Calculations on an In-for-Mg substitution (site 1 of 4) in Mg-Cu-Sn compound Mg6CuSn (Amm2, No. 38) (16.7% In doping) with revPBE yield a density of states within about 0.4 eV of the Fermi level of 0.382 states/eV per atom.
Calculations on an Y-for-Hf substitution in cubic Laves phase HfV2 (1 of 8 replaced) with DFT (PBEsol) yield a density of states within about 0.4 eV of the Fermi level of 1.701 states/eV per atom.
Calculations on a Li-for-Mg substitution in antiperovskite MgCNi3 (25% Li doping) with r2SCAN meta-GGA (remark: doubtful) yield a density of states within about 0.4 eV of the Fermi level of 0.650 states/eV per atom.
Calculations on a C-for-N substitution in tantalum molybdenum nitride (TaMoN2) (P63/mmc, No. 194) (1 of 16 replaced) with DFT (PBE) (remark: doubtful: the cells may differ in a second way, such as a distortion that only some of them made, so their differences needn't come from the stated change) yield a density of states within about 0.4 eV of the Fermi level of 0.261 states/eV per atom.
With r2SCAN meta-GGA, we obtain for Hf6Al2CN (C2/m, No. 12) a density of states within about 0.4 eV of the Fermi level of 0.478 states/eV per atom, a highest zone-centre vibration of the computed cell of 599.8 cm⁻¹ and an energy of mixing from Hf3AlN and Hf3AlC in the Cmcm structure of -0.245 meV/atom.
With rev-vdW-DF2, we obtain for Au at a substitutional site in face-centered cubic elemental silver (1 of 27 replaced) (remark: doubtful) a density of states within about 0.4 eV of the Fermi level of 0.268 states/eV per atom.
Calculations on Nb4S3Se4Te (Cm, No. 8) with rev-vdW-DF2 yield a density of states within about 0.4 eV of the Fermi level of 0.743 states/eV per atom.
Calculations on tantalum titanium carbide (Ta3TiC4) (Pmmm, No. 47) with PW91 (remark: doubtful) yield a density of states within about 0.4 eV of the Fermi level of 0.331 states/eV per atom.
Calculations on zirconium titanium silicide (Zr3Ti2Si3) (P63/mcm, No. 193) with BLYP yield a density of states within about 0.4 eV of the Fermi level of 0.618 states/eV per atom.
With DFT (PBEsol), we obtain for a neutral Hf-on-Zn antisite in C15 HfZn2 (Fd-3m) (24-atom cell) a density of states within about 0.4 eV of the Fermi level of 0.879 states/eV per atom.
With PBE+D2, we obtain for Ga5Al3N3Sb3As2 (P3m1) a density of states within about 0.4 eV of the Fermi level of 0.203 states/eV per atom.
Calculations on MoP (P3m1) with DFT (PBEsol) yield a density of states within about 0.4 eV of the Fermi level of 0.391 states/eV per atom.
Calculations on L12 Au3Ag (Pm-3m, No. 221) with r2SCAN meta-GGA yield a density of states within about 0.4 eV of the Fermi level of 0.273 states/eV per atom.
With rSCAN, we obtain for NbMoGe2Si2 (Pm, No. 6) a density of states within about 0.4 eV of the Fermi level of 0.314 states/eV per atom.
Calculations on a neutral Si-site vacancy (site 3 of 5) in Pb2Ge5Si5 (P3m1, No. 156) (supercell size: 36 atoms) with DFT (PBEsol) yield a density of states within about 0.4 eV of the Fermi level of 0.242 states/eV per atom.
With r2SCAN meta-GGA, we obtain for a Br-for-Te substitution (next to 3 W) in tantalum tungsten telluride (TaWTe4) (P-6m2, No. 187) (25% Br-doped, under -3% (0001) epitaxial strain) (remark: doubtful) a density of states within about 0.4 eV of the Fermi level of 0.867 states/eV per atom.